DFT results

## non-crystalline Ga-Zn oxide of metal composition Ga:Zn = 5:1, Ga atom (bonded to 4 O; to 5 O without the defect; 3.63 Å from the defect) at an O vacancy holding one H (charge +1; as H on metal; the missing O was bonded to 3 Ga and 1 Zn; nearest metals Ga at 1.7 Å, Ga at 2.1 Å, Ga at 2.3 Å, Zn at 2.8 Å and Ga at 3.5 Å)
LAK on r2SCAN geometries results
remark: such values missed their lab check; a learned potential made the glass
NQCC C_Q for Ga-71: -24.0 MHz

## inward diffusion of C at the Si-terminated (011) surface of RhSi in the MnP structure, b shortest, c longest axis, 1.3 C atoms/nm², from the most stable site on top to the most stable one up to 2.15 Å below the surface
r2SCAN+rVV10 + harmonic transition-state theory on rescaled rev-vdW-DF2 geometries and vibrations results
remark: not checked against measurements; a lower route may have been missed
decimal logarithm of the rate constant k in reciprocal seconds at 200 °C: -6.3
decimal logarithm of the rate constant k in reciprocal seconds at 300 °C: -2.9
decimal logarithm of the rate constant k in reciprocal seconds at 400 °C: -0.5

## clean Ge(100)-p(2×2) with buckled dimers, C atom (bonded to H, 2 C and Zr; one of 5 alike) of intact adsorbed ZrCp(NMe2)3, adsorbed at a surface density of 0.78 × 10¹⁴ per cm²
HSE06 ΔSCF on r2SCAN+rVV10 geometries results
remark: not checked against measurements; less sure, as electrons probably drifted into a level that the hole pulls down
C 1s core-level shift (CLS) vs. C bonded to H, 2 C and Zr in gas-phase ZrCp(NMe2)3: 1.02 eV

## reaction Mo(CH2CHCH2)Cp(CO)2* → Mo(CH2CHCH2)Cp(CO)* + CO* on Mo(110) precovered with 4.6 NH per nm², surface cell area 1.75 nm²
harmonic transition-state theory on RPBE//rev-vdW-DF2 results
remark: the barrier may be too high, as the path starts above the reactants' lowest state; may be too fast, as any rise to the separated fragments isn't counted
log10 of the forward rate constant in s⁻¹ at 200 °C: 5.6
log10 of the forward rate constant in s⁻¹ at 300 °C: 6.9
log10 of the forward rate constant in s⁻¹ at 400 °C: 7.8
base-10 logarithm of the reaction probability per incident gas molecule at 300 °C, if not blocked by the layer: 0.0